First-principles data

Sr$_3$NiIrO$_6$ [R-3c, no. 167], (11-20) facet by r2SCAN => specific surface energy 1.04 J/m2
POBr$_3$ [Pnma, no. 62], (210) facet by r²SCAN+rVV10 => specific surface energy 0.13 J/m2